First-principles data

Task: estimate the LAK on r²SCAN geometries result for an O atom (bonded to 1 In, 1 Ga and 1 Zn; to 1 In, 1 Ga and 2 Zn without the defect; 3.20 Å from the defect) at interstitial H (charge -1; as a hydroxyl; nearest metals Zn at 2.3 Å, Zn at 2.5 Å, Zn at 2.5 Å, Zn at 2.6 Å and Ga at 2.9 Å) in amorphous In-Ga-Zn oxide (In:Ga:Zn = 1:1:4) (remark: such values missed their lab check; a learned potential made the glass; it may ionize in a larger cell; metals trap two of the electrons, and in HSE06 such forms are almost never as stable as charge +1; includes a lasting rearrangement of the glass).
Answer: electric quadrupole coupling constant C_Q of the O-17 nucleus 4.36 MHz

Q: What does DD-r²SCAN give for Se on O's site in β-Ga2O3 (C2/m) (on the O site with 3 Ga neighbours at a mean 1.91 Å, net spin 0 μB at charge +4 and 1 μB at charge +3, in a metastable form at charge +4) (remark: it has rearranged away from the named sites; a lower electronic state was found; one charge is never the lowest (negative U); an unsure charge correction; the carrier changes its orbital on the way; the host also self-traps holes; such barriers missed their lab check, and real ones can be far lower)?
A: The classical h⁺ capture barrier (CCD curve crossing, q$_{initial}$ = +3) is 0.04 eV and the nonradiative hole capture barrier in the Marcus approximation, charge state +3 before capture is 0.01 eV.

Task: estimate the r²SCAN ΔSCF on r²SCAN+rVV10 geometries result for an N atom (in a molecule with no bond to the surface; bonded to C and N; accepting 2 H bonds from O) of intact adsorbed 1,2,4-triazole on hydroxylated α-Al$_{2}$O$_{3}$(0001) (15.3 bridging OH/nm²) (at a coverage of 0.73/nm²) (remark: not checked against measurements).
Answer: core-level N 1s binding-energy shift (relative to N bonded to C and N in gaseous triazole) -1.39 eV, initial-state part of the N 1s shift (relative to N bonded to C and N in gaseous triazole) -0.35 eV and final-state (screening) part of the N 1s shift (relative to N bonded to C and N in gaseous triazole) -1.04 eV

Q: What does PBEsol on HSE06 geometries give for As on Ge's site next to a vacancy of Ge in diamond-cubic Ge (Fd-3m) (at the measured lattice, charge 0, spin 1/2, about Cs symmetry, nucleus: Ge with 4 Ge at 2.44 to 2.47 Å, 4.19 Å from the atom with the most spin, mean of 2 alike) (remark: probably depends on the cell's size; sensitive to the k-mesh)?
A: The site spin magnetisation (Voronoi-cell integration) is 0.031 electrons.

Q: What does r²SCAN give for B at the bcc W Σ11 (113)[1$\bar{1}$0] symmetric tilt boundary (one impurity atom per 1.00 nm²) (remark: only its sign was checked against measurements)?
A: The change in Griffith work of interfacial separation per solute atom (Rice-Wang, negative if embrittling), solute kept at the site where cleavage finds it is 0.66 eV and the ΔW$_{sep}$ (solute at its as-cleaved surface site) is 0.11 J m⁻².

Task: estimate the optB88-vdW on rev-vdW-DF2 geometries result for an ordered monolayer of the amine C6H7N (R-NH2 → RNH2*, R = phenyl) on clean ZrN(100) (2-molecule cell, 4.77 molecules/nm²) (remark: not checked against measurements; noisy by about 0.05 eV).
Answer: bare-substrate work function 2.70 eV

Q: What does r²SCAN give for vacancy-mediated sodium diffusion in HfB$_{2}$ (hafnium diboride) (P6/mmm, No. 191) (substituting for Hf, as a complex with a vacant Hf site) (remark: not checked against measurements; may not be converged with the cell's size)?
A: The vacancy–solute binding energy, positive for attraction is -0.58 eV.

Task: estimate the HSE06 on r²SCAN+rVV10 geometries result for polar orthorhombic (Pca21) HfO2 with Lu on 6.25% of the cation sites and compensating vacancies on 1.56% of the O sites ((001) film at 0% biaxial strain, one quasi-random Hf30Lu2O63 cell, uniform polarization reversal with the polar and spacer layers swapping roles).
Answer: calculated energy band gap (at the transition state) 5.53 eV